{"compound": "PtPdB", "space_group": "No. 10", "system": "biaxially strained by +2.25% in the (001) plane, cell otherwise fixed", "method": "PBEsol", "density of states within about 0.2 eV of the Fermi level [states/eV per atom]": 0.296, "energy relative to the unstrained cell [meV/atom]": 17.56, "mean in-plane stress, positive in tension [GPa]": 9.230}
{"compound": "Ni4PtFeMn4", "space_group": "No. 99", "system": "biaxially strained by -0.8% in the (001) plane", "method": "HISS", "density of states within about 0.2 eV of the Fermi level [states/eV per atom]": 0.205, "spin polarisation near the Fermi level [%]": 7.44, "largest spin moment on one atom [μB]": 4.171, "energy relative to the unstrained cell [meV/atom]": 0.649, "mean in-plane stress, positive in tension [GPa]": -1.147}
{"compound": "SnVZrSe6", "space_group": "No. 156", "method": "MGGAC", "density of states within about 0.2 eV of the Fermi level [states/eV per atom]": 0.325, "spin polarisation near the Fermi level [%]": 84.23, "largest spin moment on one atom [μB]": 1.627}
{"compound": "FeB", "space_group": "No. 187", "system": "+1.5% uniaxial strain parallel to [1-100]", "method": "HSE12s", "remark": "doubtful: the run may have ended in a false, metastable or unconverged electronic or spin state", "density of states within about 0.2 eV of the Fermi level [states/eV per atom]": 0.288, "mean Fermi velocity [10⁵ m/s]": 5.401, "energy relative to the unstrained cell [meV/atom]": 2.521, "uniaxial stress, positive in tension [GPa]": 6.896}
{"compound": "NpP", "space_group": "No. 187", "method": "PBEsol", "density of states within about 0.2 eV of the Fermi level [states/eV per atom]": 2.644, "mean Fermi velocity [10⁵ m/s]": 1.097, "spin polarisation near the Fermi level [%]": 90.86, "shear modulus (Hill average) [GPa]": 28.66, "Young's modulus (Hill average) [GPa]": 77.58, "largest spin moment on one atom [μB]": 3.297, "experiment": "NpP (NaCl type, Fm-3m): ordered moment 1.8 μB (for Np, smaller of two moments in 3+3- structure)"}
{"compound": "Y2Mg", "space_group": "No. 139", "method": "LDA", "density of states within about 0.2 eV of the Fermi level [states/eV per atom]": 1.393, "mean Fermi velocity [10⁵ m/s]": 2.081}
{"compound": "RuTl2Cl2Br4", "space_group": "No. 12", "method": "PBEsol", "density of states within about 0.2 eV of the Fermi level [states/eV per atom]": 0.539, "spin polarisation near the Fermi level [%]": -91.14, "largest spin moment on one atom [μB]": 1.281}
{"compound": "TiNb3CN3", "space_group": "P3m1", "system": "-0.8% biaxial strain in the (0001) plane", "method": "r2SCAN", "density of states within about 0.2 eV of the Fermi level [states/eV per atom]": 0.410, "energy relative to the unstrained cell [meV/atom]": 1.458, "mean in-plane stress, positive in tension [GPa]": -2.606}